Simulation summary

At the EAM (force field) level, cobalt aluminide(11-20) (P3m1, #156) (film thickness 4.0 Å) shows a surface energy of 2.82 J/m². At the DFT (r2SCAN) level, Pb<sub>4</sub>Zr<sub>3</sub>HfMg<sub>8</sub> (I4/mmm, #139) shows a density of states within about 0.4 eV of the Fermi level of 0.450 states/eV per atom and an energy of mixing from Mg2HfPb and Mg2ZrPb in the P4/mmm structure of -0.573 meV/atom. At the DFT (r2SCAN) level, Zn<sub>6</sub>Hg<sub>4</sub>Cd<sub>2</sub>Te<sub>3</sub>Se<sub>9</sub> (Fmm2, #42) shows a density of 6.366 g/cm³, a mean distance to the nearest neighbour of 2.559 Å, a lattice constant a of 8.474 Å, a lattice constant b of 8.487 Å, a lattice constant c of 36.46 Å and a mean distance from Se to its 4 nearest neighbours of 2.579 Å. According to r2SCAN+SOC, PdHf<sub>2</sub>Ge<sub>2</sub>(100) (P4/mbm, #127) (film thickness 13.1 Å) has a density of states within about 0.2 eV of the Fermi level of 0.495 states/eV per atom. According to r2SCAN+D3(BJ), neutral antisite Hg on the Te sublattice (next to 3 Hg and 1 Zn) in ZnHg<sub>2</sub>MgTe<sub>4</sub> (R3m, #160) (periodic cell with 32 atoms) has a theoretical gap between filled and empty levels of 0.198 eV. According to DFT (r2SCAN), the (001) surface of CrNi2 (I4/mmm) (16.0 Å film) has a surface energy of 2.50 J/m². At the DFT-PBEsol level, a neutral Cs vacancy (site 4 of 4) in Cs4Sb2O5 (Cm) (44-atom cell) shows a mean outward shift of the defect site's first shell of neighbours of 0.178 Å and a largest shift of a host atom of 0.395 Å. At the GAM level, Tl<sub>3</sub>Na<sub>2</sub>Br<sub>5</sub>(100) (C2/m, #12) (film thickness 12.7 Å) shows an ionization potential of 5.61 eV. According to hybrid DFT (HSE06), the (100) surface of V7Mo2 (C2/m) (13.5 Å film) has a work function of 3.74 eV. At the hybrid DFT (HSE06) level, Cd7BiSe8 (Cm) (close pair) shows a theoretical widest gap near the Fermi level of 1.204 eV and a theoretical gap between filled and empty levels of 0.061 eV. At the DFT-PBEsol level, Pb<sub>4</sub>Se<sub>3</sub>Te(110) (P4/mmm, #123) (film thickness 6.2 Å) shows a theoretical smallest direct gap of 0.959 eV. At the DFT-PBEsol level, Ir<sub>4</sub>Ta<sub>4</sub>Sr<sub>3</sub>Ba (I4mm, #107) shows a volume of 25.2 Å³ per atom. At the r2SCAN-L level, an isolated sheet of Sc<sub>2</sub>PTe<sub>2</sub> (R-3m, #166) (1 layer thick) (remark: doubtful: it includes the strain energy of another functional's geometry) shows an energy of formation of -1.22 eV per atom. According to DFT-PBEsol, Bi<sub>4</sub>Y<sub>5</sub>Se(100) (I4/m, #87) (film thickness 19.4 Å) (remark: doubtful) has a density of states within about 0.2 eV of the Fermi level of 0.313 states/eV per atom. According to DFT (r2SCAN), Pb<sub>3</sub>Zr<sub>5</sub>As (P6<sub>3</sub>/mcm, #193) has a density of states within about 0.4 eV of the Fermi level of 0.483 states/eV per atom. At the hybrid DFT (HSE06) level, a Sc-for-W substitution in a sheet of tungsten diselenide (Sc doping level: 14.3%) shows a theoretical gap between filled and empty levels of 0.000 eV. According to r2SCAN+rVV10, orthorhombic ruthenium diboride(100) (film thickness 4.3 Å) has a density of states within about 0.2 eV of the Fermi level of 0.364 states/eV per atom. According to mBEEF, PdCsBr<sub>3</sub>(010) (C2/m, #12) (film thickness 16.1 Å) has a theoretical band gap of 1.90 eV. According to HSE12s+SOC, AlGa<sub>2</sub>In<sub>2</sub>As<sub>5</sub>(100) (I-4m2, #119) (film thickness 6.2 Å) has an electron affinity of 4.65 eV. According to DFT-PBEsol, a (110) film of Ta2NbRu2Cu (about 8 Å thick, with Co for the outermost Ru) has a mean distance to the nearest neighbour of 2.503 Å, a height between the outermost atoms of 6.680 Å and a distance from a replaced site to the nearest atom of the rest of the film of 2.360 Å. At the DFT-PBEsol level, Zn<sub>2</sub>Ni<sub>3</sub>Co<sub>5</sub>Ti<sub>6</sub> (Pm, #6) shows a mean distance from Co to its 8 nearest neighbours of 2.532 Å and a mean distance from Ni to its 8 nearest neighbours of 2.522 Å. At the r2SCAN+rVV10 level, CrLiKO<sub>4</sub>(100) (I-4, #82) (film thickness 8.3 Å) shows an ionization potential of 7.07 eV. At the BLYP level, AlMo<sub>2</sub>N (P6<sub>3</sub>/mmc, #194) shows a density of states within about 0.4 eV of the Fermi level of 0.672 states/eV per atom. At the DFT-PBEsol level, the (111) surface of Pd2Ni6N (Fm-3m) (12.7 Å film) shows a surface energy of 2.01 J/m². According to BEEF-vdW, the (11-20) surface of VGe2 (P6222) (8.7 Å film) (remark: doubtful: it includes the strain energy of another functional's geometry) has a surface energy of 1.26 J/m². At the r2SCAN+rVV10 level, W<sub>3</sub>NbSe<sub>5</sub>Te<sub>3</sub> (Cm, #8) shows a lattice constant a of 27.53 Å, a lattice constant b of 3.428 Å and a lattice constant c of 5.942 Å. According to hybrid DFT (HSE06), MoTa<sub>2</sub>N<sub>3</sub>(110) (Pmc2<sub>1</sub>, #26) (film thickness 8.2 Å) (remark: doubtful: it includes the strain energy of another functional's geometry) has a surface energy of 2.31 J/m². At the hybrid DFT (HSE06) level, Zr<sub>4</sub>C<sub>3</sub>P(11-20) (R-3m, #166) (film thickness 6.7 Å) shows a work function of 3.24 eV. At the vdW-DF2 level, neutral antisite Co on the Ti sublattice (site 2 of 2) in AlGaNi<sub>2</sub>Co<sub>2</sub>Ti<sub>2</sub> (P-4m2, #115) (32-atom host supercell, chemical potentials taken from the elemental phases) (remark: doubtful: it includes the strain energy of another functional's geometry) shows a defect formation energy of 1.29 eV. According to DFT-PBEsol, ZnRh<sub>3</sub>Hf<sub>4</sub> (I4/mmm, #139) has a density of states within about 0.4 eV of the Fermi level of 0.738 states/eV per atom. At the PET-OMat-S (machine-learned potential) level, Nb2MoWSe8 (Pmm2) (remark: doubtful: it includes the strain energy of another functional's geometry) shows an energy of mixing from NbMoSe4 and NbWSe4 in the Pmma structure of 0.011 meV/atom. According to MACE-MPA-0 (machine-learned potential), Zr2TiSnO8 (Pmma) has a volume of 12.5 Å³ per atom.